DFT (PBEsol) run on tetragonal VGeO4 (I-4), under uniaxial strain of -1% in the [001] direction finished: density of states within about 0.2 eV of the Fermi level = 0.450 states/eV per atom, spin polarisation near the Fermi level = 99.97 %, largest spin moment on one atom = 0.738 μB, energy relative to the unstrained cell = 0.263 meV/atom, uniaxial stress, positive in tension = -0.346 GPa
DFT (PBEsol) run on orthorhombic Ba2MgCd3Ge4 (C222) finished: density = 6.373 g/cm³, mean distance to the nearest neighbour = 2.830 Å, lattice constant a = 6.541 Å, lattice constant b = 11.26 Å, lattice constant c = 6.557 Å, mean distance from Mg to its 4 nearest neighbours = 2.745 Å
DSH run on tetragonal BiOBr finished: computed band gap = 3.56 eV; vs expt.: optical gap = 2.84 eV (Tauc plot)
r2SCAN meta-GGA run on PdCuSn4 (P4/mmm) finished: volume = 22.4 Å³/atom
MACE-MPA-0 (machine-learned potential) run on tetragonal LaHfPd2 (P4/mmm) (remark: without LO-TO splitting) finished: top optical phonon = 128 cm-1
HSE06 hybrid DFT run on L12 Ni3Fe, under uniaxial strain of -1% in the [110] direction finished: computed band gap = 0.00 eV
MACE-MPA-0+D3(BJ) (machine-learned potential) run on cubic ordered Mg0.25Cd0.75O (P-43m), under uniaxial strain of -0.75% in the [110] direction finished: lowest optical phonon at the zone centre (negative if imaginary) = 71.83 cm⁻¹
HSE06 hybrid DFT run on tetragonal PbGaAlSe4 (P4/nbm) finished: computed band gap = 1.83 eV
PET-OMAD-S (machine-learned potential) run on tetragonal Na2MgZnAs2 (P-4m2) finished: bulk modulus = 36 GPa
PET-MAD-S 1.6 (machine-learned potential) run on NbWHfC3 (P3m1) finished: lowest optical phonon at the zone centre (negative if imaginary) = 91.99 cm⁻¹
HSE06 hybrid DFT run on rhombohedral In3BP4 (R3m), constrained to the Ga3BP4 lattice (remark: doubtful) finished: computed band gap = 0.40 eV
HSE06 hybrid DFT run on GaAlB2P4 (Amm2) finished: computed band gap = 1.48 eV